## a-In–Ga–Zn–O with cation ratio In:Ga:Zn = 2:3:1, O atom (bonded to 1 In, 2 Ga and 1 Zn; 3.10 Å from the defect) at interstitial H (charge -1; as a hydroxyl; nearest metals Ga at 2.6 Å, Ga at 2.6 Å, Ga at 2.8 Å, Ga at 3.4 Å and Zn at 3.4 Å)
r²SCAN results
remark: not checked against measurements; a learned potential made the glass; it may ionize in a larger cell; metals trap two of the electrons, and in HSE06 such forms are almost never as stable as charge +1; without the cell's charged background, about 0.2 eV higher per unit of positive charge; with the core hole its sign may differ
O 1s binding energy shift in the initial-state approximation, relative to the O mean in the pristine film: 0.42 eV
change in the atom's initial-state O 1s binding energy on introducing the defect: 0.00 eV

## amorphous In-Ga-O with In:Ga = 2:1, O atom (bonded to 3 In and 1 Ga; 2.97 Å from the defect) at an O vacancy holding one H (charge +1; as H on metal; the missing O was bonded to 2 In and 1 Ga; nearest metals Ga at 1.9 Å, In at 2.1 Å, In at 2.2 Å, In at 3.4 Å and In at 3.6 Å)
r²SCAN results
remark: not checked against measurements; a learned potential made the glass; without the cell's charged background, about 0.2 eV higher per unit of positive charge; with the core hole its sign may differ
O 1s binding energy shift in the initial-state approximation, relative to the O mean in the pristine film: 0.74 eV
change in the atom's initial-state O 1s binding energy on introducing the defect: 0.17 eV

## a-In–Ga–Zn–O with cation ratio In:Ga:Zn = 5:1:6, O atom (neighbours Zn at 1.97 Å (which has 4 O), Zn at 1.97 Å (4 O), Zn at 2.03 Å (5 O), In at 2.26 Å (6 O); 3.99 Å from the defect) at an O vacancy holding one H (charge -1; as H on metal; the missing O was bonded to 4 In; nearest metals In at 1.5 Å, In at 2.1 Å, In at 2.2 Å, In at 2.5 Å and Zn at 3.7 Å)
r²SCAN results
remark: not checked against measurements; a learned potential made the glass; it may ionize in a larger cell; metals trap two of the electrons, and in HSE06 such forms are almost never as stable as charge +1; without the cell's charged background, about 0.2 eV higher per unit of positive charge; with the core hole its sign may differ
O 1s binding energy shift in the initial-state approximation, relative to the O mean in the pristine film: -0.14 eV
change in the atom's initial-state O 1s binding energy on introducing the defect: -0.41 eV

## amorphous Ga-Zn-O with Ga:Zn = 1:1, O atom (bonded to 3 Ga and 1 Zn; 2.91 Å from the defect) at an O vacancy (charge 0; the missing O was bonded to 1 Ga and 3 Zn; nearest metals Zn at 1.6 Å, Zn at 1.6 Å, Zn at 1.9 Å, Ga at 2.2 Å and Ga at 3.2 Å)
r²SCAN results
remark: not checked against measurements; a learned potential made the glass; with the core hole its sign may differ
O 1s binding energy shift in the initial-state approximation, relative to the O mean in the pristine film: -0.03 eV
change in the atom's initial-state O 1s binding energy on introducing the defect: 0.12 eV

## amorphous Ga-Zn-O with Ga:Zn = 5:1, O atom (bonded to 3 Ga; 3.73 Å from the defect) at interstitial H (charge -1; as H on metal; nearest metals Ga at 1.6 Å, Ga at 2.3 Å, Ga at 2.6 Å, Ga at 3.0 Å and Ga at 3.2 Å)
r²SCAN results
remark: not checked against measurements; a learned potential made the glass; usually not the lowest form at this charge; without the cell's charged background, about 0.2 eV higher per unit of positive charge; with the core hole its sign may differ
O 1s binding energy shift in the initial-state approximation, relative to the O mean in the pristine film: 0.91 eV
change in the atom's initial-state O 1s binding energy on introducing the defect: 0.14 eV

## a-In–Ga–Zn–O with cation ratio In:Ga:Zn = 2:1:3, O atom (bonded to 1 In and 2 Zn; 2.78 Å from the defect) at an O vacancy (charge +2; the missing O was bonded to 2 Ga and 2 Zn; nearest metals Ga at 2.1 Å, Zn at 2.2 Å, Zn at 2.4 Å, Ga at 2.4 Å and Zn at 3.2 Å)
r²SCAN results
remark: not checked against measurements; a learned potential made the glass; without the cell's charged background, about 0.2 eV higher per unit of positive charge; with the core hole its sign may differ
O 1s binding energy shift in the initial-state approximation, relative to the O mean in the pristine film: -0.42 eV
change in the atom's initial-state O 1s binding energy on introducing the defect: 0.26 eV

## a-In–Ga–Zn–O with cation ratio In:Ga:Zn = 1:2:1, O atom (bonded to 1 Ga and 2 Zn; 2.53 Å from the defect) at interstitial H (charge -1; as H on metal; nearest metals Ga at 1.6 Å, Ga at 1.8 Å, Ga at 2.8 Å, In at 3.0 Å and Ga at 3.2 Å)
r²SCAN results
remark: not checked against measurements; a learned potential made the glass; usually not the lowest form at this charge; without the cell's charged background, about 0.2 eV higher per unit of positive charge; with the core hole its sign may differ
O 1s binding energy shift in the initial-state approximation, relative to the O mean in the pristine film: -0.44 eV
change in the atom's initial-state O 1s binding energy on introducing the defect: -0.20 eV

## glassy Ga₂O₃, O atom (bonded to 3 Ga; 2.42 Å from the defect) at an O vacancy (charge +2; the missing O was bonded to 4 Ga; nearest metals Ga at 2.0 Å, Ga at 2.1 Å, Ga at 2.5 Å, Ga at 2.7 Å and Ga at 3.1 Å)
r²SCAN results
remark: not checked against measurements; a learned potential made the glass; without the cell's charged background, about 0.2 eV higher per unit of positive charge; with the core hole its sign may differ
O 1s binding energy shift in the initial-state approximation, relative to the O mean in the pristine film: 0.35 eV
change in the atom's initial-state O 1s binding energy on introducing the defect: 0.47 eV

## amorphous In-Ga oxide (In:Ga = 1:2), O atom (bonded to 1 In and 2 Ga; 3.48 Å from the defect) (the lower in shift of 2 such) at an O vacancy (charge 0; the missing O was bonded to 3 Ga; nearest metals Ga at 1.6 Å, Ga at 2.0 Å, Ga at 2.1 Å, In at 3.3 Å and Ga at 3.4 Å)
r²SCAN results
remark: not checked against measurements; a learned potential made the glass; includes a lasting rearrangement of the glass; with the core hole its sign may differ
O 1s binding energy shift in the initial-state approximation, relative to the O mean in the pristine film: -0.76 eV
change in the atom's initial-state O 1s binding energy on introducing the defect: -0.14 eV

## amorphous In-Zn-O with In:Zn = 1:2, O atom (neighbours In at 2.05 Å (which has 5 O), Zn at 2.07 Å (5 O), In at 2.07 Å (6 O), Zn at 2.31 Å (4 O); 2.65 Å from the defect) at interstitial H (charge -1; as H on metal; nearest metals Zn at 1.7 Å, Zn at 1.8 Å, In at 2.9 Å, Zn at 3.0 Å and Zn at 3.2 Å)
r²SCAN results
remark: not checked against measurements; a learned potential made the glass; usually not the lowest form at this charge; without the cell's charged background, about 0.2 eV higher per unit of positive charge; with the core hole its sign may differ
O 1s binding energy shift in the initial-state approximation, relative to the O mean in the pristine film: -0.09 eV
change in the atom's initial-state O 1s binding energy on introducing the defect: -0.54 eV

## amorphous In-Zn-O with In:Zn = 1:5, O atom (bonded to 2 In and 2 Zn; 3.07 Å from the defect) at an O vacancy (charge 0; the missing O was bonded to 4 Zn; nearest metals Zn at 1.7 Å, Zn at 1.7 Å, Zn at 1.8 Å, Zn at 2.4 Å and Zn at 3.2 Å)
r²SCAN results
remark: not checked against measurements; a learned potential made the glass; with the core hole its sign may differ
O 1s binding energy shift in the initial-state approximation, relative to the O mean in the pristine film: 0.23 eV
change in the atom's initial-state O 1s binding energy on introducing the defect: 0.05 eV

## amorphous In-Ga-Zn oxide (In:Ga:Zn = 1:3:2), O atom (bonded to 1 In and 2 Ga; 3.93 Å from the defect) at an O vacancy (charge 0; the missing O was bonded to 1 In, 2 Ga and 1 Zn; nearest metals In at 1.6 Å, Ga at 2.0 Å, Zn at 2.1 Å, Ga at 2.2 Å and Zn at 3.6 Å)
r²SCAN results
remark: not checked against measurements; a learned potential made the glass; with the core hole its sign may differ
O 1s binding energy shift in the initial-state approximation, relative to the O mean in the pristine film: 0.33 eV
change in the atom's initial-state O 1s binding energy on introducing the defect: 0.07 eV

## amorphous Ga-Zn-O with Ga:Zn = 1:5, O atom (bonded to 1 Ga and 3 Zn; to 1 Ga and 2 Zn without the defect; 2.84 Å from the defect) at interstitial H (charge -1; as a hydroxyl; nearest metals Zn at 2.3 Å, Zn at 2.4 Å, Zn at 2.6 Å, Ga at 2.6 Å and Zn at 2.6 Å)
r²SCAN results
remark: not checked against measurements; a learned potential made the glass; metals trap two of the electrons, and in HSE06 such forms are almost never as stable as charge +1; includes a lasting rearrangement of the glass; without the cell's charged background, about 0.2 eV higher per unit of positive charge; with the core hole its sign may differ
O 1s binding energy shift in the initial-state approximation, relative to the O mean in the pristine film: 0.04 eV
change in the atom's initial-state O 1s binding energy on introducing the defect: 0.70 eV

## a-In–Ga–Zn–O with cation ratio In:Ga:Zn = 3:2:1, O atom (bonded to 1 In and 3 Ga; to 3 Ga without the defect; 2.89 Å from the defect) at an O vacancy holding one H (charge -1; as H on metal; the missing O was bonded to 2 In and 2 Ga; nearest metals Ga at 1.6 Å, In at 2.1 Å, Ga at 2.2 Å, In at 2.8 Å and Zn at 3.4 Å)
r²SCAN results
remark: not checked against measurements; a learned potential made the glass; it may ionize in a larger cell; metals trap two of the electrons, and in HSE06 such forms are almost never as stable as charge +1; without the cell's charged background, about 0.2 eV higher per unit of positive charge; with the core hole its sign may differ
O 1s binding energy shift in the initial-state approximation, relative to the O mean in the pristine film: 0.33 eV
change in the atom's initial-state O 1s binding energy on introducing the defect: 0.05 eV